Computed values

MnRh2Al intermetallic (space group P4/mmm, no. 123) | GGA-PBEsol | magnetic moment: 1.02 μB/atom
uranium gold arsenide UAuAs2 (space group P4/nmm, no. 129) | HSE12s | magnetic moment: 0.55 μB/atom